When NaTl2GaBr4 (space group P2/m) is calculated with r²SCAN+rVV10, the average Bader volume per Na atom is 10.0 Å3, the average Bader volume per Tl atom is 32.2 Å3, the average Bader volume per Ga atom is 23.6 Å3 and the average Bader volume per Br atom is 38.9 Å3.
We ran r²SCAN+U on lanthanum nickel gallium oxide (La2NiGaO6) (space group C2/m) and found that its C46 is -19.5 GPa.
We ran r²SCAN+rVV10 on tin tantalum telluride (SnTaTe2) (space group P-6m2) and found that its unscreened Drude plasma energy is 3.50 eV, its smallest principal Drude plasma energy ħω_p is 1.84 eV, its lowest-energy plasmon is 17.55 eV, its fraction of incident sunlight absorbed by an opaque specimen is 53 %, its visible light transmission (VLT) through a 10 nm film is 35 % and its hyperbolic spectral bandwidth Δ(ħω) is 0.14 eV.
When Ba6InAl (space group I4/mmm) is calculated with DFT-r2SCAN, the (ρλ)_max (worst transport axis) is 177 ×10⁻¹⁶ Ω m².
When palladium niobium iodide (PdNbI6) (space group C2/m) is calculated with r²SCAN+rVV10, the effective hole mass along a direction 17° from the a axis is 2.3 m₀, the b-axis hole effective mass is 3.4 m₀ and the effective mass of holes at 17° to the ab-plane normal is 4.8 m₀.
When intermetallic Hf2RhAu6 (space group C2/m) is calculated with DFT-r2SCAN, the ⟨ε_2^inter⟩ (800–2500 nm) is 28.
When barium strontium rhodium oxide (Ba2SrRhO6) (space group Fm-3m) is calculated with DFT-r2SCAN, the Ba 5p orbital occupancy per atom is 5.9, the Ba 5p-band center vs. VBM (occupied states) is -11.30 eV, the Rh 4d orbital occupancy per atom is 6.3, the Rh 4d-band center vs. VBM (occupied states) is -4.84 eV, the O 2p orbital occupancy per atom is 5.1 and the O 2p-band center vs. VBM (occupied states) is -1.82 eV.
We ran r²SCAN+rVV10 on BBr5Pr2Y2 (space group C2/m) (remark: 4f levels left out) and found that its calculated band gap E_g is 0.0 eV.
When intermetallic SrAu10In (space group Pmmm) is calculated with DFT-r2SCAN, the reflectance (λ = 450 nm) is 51 %, the reflectance (λ = 550 nm) is 58 %, the reflectance (λ = 633 nm) is 64 % and the reflectance (λ = 650 nm) is 64 %.
We ran r²SCAN+U on CaMnGeO4 (space group Pnma) and found that its b-axis hole effective mass is 7.1 m₀, its a-axis hole mass m_h,a is 22 m₀ and its m_h* (∥ c) is 25 m₀.
We ran DFT-r2SCAN on uranium rhodium silicide (URh2Si2) (space group I4/mmm) and found that its bare plasma frequency ω_pl is 2.51 eV, its v_F,rms is 2.65 ×10⁵ m/s, its electrical resistivity times electron MFP is 22.3 ×10⁻¹⁶ Ω m², its minimum plasma energy ħω_p is 1.86 eV, its largest principal plasma frequency is 2.78 eV and its ρλ along the most favorable axis is 17.9 ×10⁻¹⁶ Ω m².
We ran DFT-r2SCAN on intermetallic HfTiZn (space group P4/nmm) and found that its zz component of the Hf electric-field-gradient tensor in its principal axis system is -0.59 ×10²¹ V/m², its EFG asymmetry parameter η at the Hf site is 0.00, its magnitude of the Hf quadrupole coupling constant is 48.3 MHz, its highest-frequency Hf NQR line is 10.4 MHz, its zz component of the Ti electric-field-gradient tensor in its principal axis system is 0.90 ×10²¹ V/m² and its EFG asymmetry parameter η at the Ti site is 0.00.
When Rb2NaGaO3 (space group C2/m) is calculated with DFT-r2SCAN, the electron effective mass at 9° from the c axis is 0.41 m₀ and the electron effective mass perpendicular to that direction is 0.38 m₀.
We ran r²SCAN+rVV10 on Cl2PtTe (space group P2_1/m) and found that its energy above the convex hull is 7 meV per atom, its atomization energy per atom is 3.44 eV/atom, its mass per unit volume is 6.47 g/cm³ and its DFT+SOC formation energy is -0.604 eV/atom.
We ran DFT-r2SCAN on intermetallic Ti2NbIn (space group Cmcm) and found that its imaginary dielectric function ε_2 (interband only) at 0.5 eV is 85, its imaginary dielectric function ε_2 (interband only) at 0.75 eV is 56, its imaginary dielectric function ε_2 (interband only) at 1 eV is 35, its imaginary dielectric function ε_2 (interband only) at 1.25 eV is 31, its imaginary dielectric function ε_2 (interband only) at 1.5 eV is 25 and its imaginary dielectric function ε_2 (interband only) at 2 eV is 21.
We ran r²SCAN+rVV10 on BrFr2N2 (space group C2/m) and found that its zz component of the Fr electric-field-gradient tensor in its principal axis system is -5.43 ×10²¹ V/m², its EFG asymmetry parameter η at the Fr site is 0.78, its zz component of the N electric-field-gradient tensor in its principal axis system is -5.23 ×10²¹ V/m², its EFG asymmetry parameter η at the N site is 0.05, its magnitude of the N quadrupole coupling constant is 2.59 MHz and its highest-frequency N NQR line is 1.97 MHz.
When BaCa2Zn2Sn2 (space group R-3m) is calculated with DFT-r2SCAN, the colour parameter L* is 78, the a* is -1, the b* (CIELAB color) is -4 and the CIE 1976 a,b chroma is 4.
When MgMn3C (space group P4mm) is calculated with DFT-r2SCAN, the average Bader volume per Mg atom is 6.1 Å3, the average Bader volume per Mn atom is 16.3 Å3 and the average Bader volume per C atom is 11.9 Å3.
We ran DFT-r2SCAN on Y8MgNi2Al (space group Imm2) and found that its magnitude of the Al quadrupole coupling constant is 3.01 MHz and its highest-frequency Al NQR line is 0.904 MHz.
When intermetallic BaAu2GaSn (space group P4/nmm) is calculated with DFT-r2SCAN, the reflectance (λ = 450 nm) is 50 %, the reflectance (λ = 550 nm) is 60 %, the reflectance (λ = 633 nm) is 60 % and the reflectance (λ = 650 nm) is 60 %.
When rhodium vanadium oxide (RhV3O9) (space group C2/c) is calculated with DFT-r2SCAN, the Rh 4d orbital occupancy per atom is 7.0, the Rh 4d-band center vs. VBM (occupied states) is -2.63 eV, the V 3d orbital occupancy per atom is 2.9, the V 3d-band center vs. VBM (occupied states) is -4.61 eV, the O 2p orbital occupancy per atom is 4.7 and the O 2p-band center vs. VBM (occupied states) is -3.80 eV.
We ran DFT-r2SCAN on lithium neptunium sulfide (Li7NpS6) (space group R3) and found that its ΔE_f is -1.5 eV/atom.
When intermetallic Rh4Zn3Ga (space group I4/mmm) is calculated with DFT-r2SCAN, the Ga 4p orbital occupancy per atom is 2.4 and the normalized first moment of the occupied Ga 4p projected density of states about E_F is -3.87 eV.
When silver gold fluoride (Ag5AuF4) (space group Cm) is calculated with DFT-r2SCAN, the C11 is 137 GPa, the C12 is 89.0 GPa, the C13 is 56.5 GPa, the C22 is 101 GPa, the C23 is 52.9 GPa and the C33 is 93.7 GPa.